DFT results

(110) rock-salt NaH surface, 6.8 Å film; DFT (LDA); E_vac − E_CBM: 1.3 eV
cubic CsPbBr3 [Pm-3m]; HSE06@PBE; computed E_gap: 2.0 eV